First-principles data

With DFT-LDA, we obtain for Co4 Ni1 Ru1 (space group P6̄m2) a density of states within about 0.2 eV of the Fermi energy of 1.049 states/eV per atom, a near-EF spin polarization of -30.31 %, a largest single-site spin moment (m_max) of 1.602 Bohr magnetons, a spin-orbit-induced magnetic anisotropy energy (positive for an easy axis) of -0.025 meV/atom, a MAE per unit volume (positive for easy-axis anisotropy) of -0.374 MJ/m³ and a μ_orb of the most magnetic element of 0.059 Bohr magnetons.
With PET-MAD-S 1.6 (machine-learned potential), we obtain for Cd3 Hg2 S1 Se4 (space group R3m) an incompressibility of 49 GPa.
Calculations on Cs1 Ge2 H6 K1 (space group Pm) with PET-OMat-S (machine-learned potential) yield a formation energy from the elements of -0.2 eV/atom.
Calculations on AuZn2Ag (space group P4/mmm) with PET-MAD-S 1.6 (machine-learned potential) yield a formation energy from the elements of -0.1 eV/atom.
Calculations on Sc5Cu4Al (space group P4/mmm) (+4.5% uniaxial strain along [100]) with HSE yield a mean atomic volume of 18 Å³ per atom.
Calculations on MgAg2GeSe4 (space group P1) with r²SCAN yield a formation energy from the elements of -0.5 eV/atom.
Calculations on Ba3 O9 W2 (space group R3̄m) with PET-OMat-S (machine-learned potential) yield an elastic tensor component C44 of 45.97 GPa, a VRH Poisson's ratio of 0.256, a longitudinal sound velocity vl (polycrystalline) of 4.782 km s⁻¹, an aggregate shear-wave velocity VS of 2.738 km s⁻¹ and an elastic Debye temperature θD of 367.7 K.
With AM05, we obtain for Fe1 Sb1 Te1 (space group P2₁/c) a calculated bandgap energy of 0.5 eV.
Calculations on LaNi7O12 (space group Im-3) (at 6 GPa) with r²SCAN yield a lattice parameter a of 7.148 angstrom, a density ρ of 6.746 g/cm^3, an average nearest-neighbor distance ⟨dNN⟩ of 1.898 angstrom, a shortest La–X distance (X in the first shell) of 2.580 angstrom, a distance from lanthanum to the furthest atom in its first coordination sphere of 2.580 angstrom and a volume change of -2.549 %.
Calculations on Ag1 Al2 Cu1 S3 Te1 (space group Cm) with GGA-PBEsol yield a formation energy from the elements of -0.6 eV/atom.
With HSE06+D3, we obtain for C1 Cl3 F3 Si1 (space group C2/m) (P = 6 GPa) a calculated Eg (direct) of 7.630 eV.
Calculations on Fe2 Ni1 (space group Immm) (+2% biaxial strain in (010), no Poisson relaxation) with GGA-PBEsol yield a density of states within about 0.2 eV of the Fermi energy of 0.821 states/eV per atom, a ⟨vF⟩ of 3.149 10⁵ m/s, a near-EF spin polarization of -59.76 %, a largest single-site spin moment (m_max) of 2.638 Bohr magnetons, an energy relative to the unstrained structure of 10.76 meV/atom and an avg. in-plane stress (+ = tension) of 7.454 GPa.